Formula	Symmetry	Case	Method	Result
tetragonal bismuth oxide bromide	P4/nmm	uniaxial strain ∥ [100]: +0.75%	r2SCAN+D4	strain energy 0.328 meV atom⁻¹; stress along the uniaxial loading direction (positive for tension) 0.689 GPa
Ba2ScTaO6	P4/mmm	+1% uniaxial strain along [100]	GGA-PBEsol	strain energy 1.146 meV atom⁻¹; stress along the uniaxial loading direction (positive for tension) 2.827 GPa
TlGaTi2S6 (thallium gallium titanium sulfide)	Pmm2	uniaxial strain ∥ [100]: -0.5%	GGA-PBEsol	strain energy 0.148 meV atom⁻¹; stress along the uniaxial loading direction (positive for tension) -0.406 GPa
zircon-type ZrSiO4	-	(100)-plane biaxial strain: +1%	PET-OMAD-S (machine-learned potential)	strain energy 3.384 meV atom⁻¹; direction-averaged in-plane stress σip (positive for tension) 4.860 GPa